Calculated properties

Compound; Space group; Method; Electron effective mass m* [mₑ]
Pt3TeS8; No. 166; r2SCAN+rVV10; 0.47
Rb2Bi2PaS6; No. 12; r2SCAN+rVV10; 1.30
K3In3SnBr8; R-3m; r2SCAN+rVV10; 0.52
Lu3TaO7; No. 63; r2SCAN; 2.70
antiperovskite Rb3AuO; Pm-3m; r2SCAN+rVV10; 0.38
AgBi4F13; No. 82; r2SCAN; 3.60
PbY2I2; P-3m1; r2SCAN+rVV10; 0.34
Ba2DyUO6; No. 87; r2SCAN+U; 3.30
Ca2BeGe2O7; P-421m; r2SCAN; 0.47
Li3MnV(PO4)2F2; No. 2; r2SCAN+U; 5.20
CsB5O6(OH)4·2H2O; C2/c; r2SCAN+rVV10; 0.57
IrSiTe; No. 14; r2SCAN; 1.00
CrUO4; Pbcn; r2SCAN+U; 8.90
Mn2CrO5; P2/c; r2SCAN+U; 2.20
CaWO4; No. 13; r2SCAN; 4.10
monoclinic BaIrO3; C2/m; HSE06; 3.90
Mg5CrSe6; C2/m; r2SCAN; 3.60
Cu2Te2O5Br2; No. 81; r2SCAN; 14.00
NaTl2PaS4; No. 10; r2SCAN+rVV10; 2.80
YInSe3; No. 11; r2SCAN+rVV10; 0.55
C7H7NO2S; No. 14; r2SCAN+rVV10; 37.00
Rb2IrBr2F4; No. 139; r2SCAN; 44.00
Ag2TaSbO6; No. 225; r2SCAN; 0.34
SrNi2F8; No. 5; r2SCAN+U; 4.30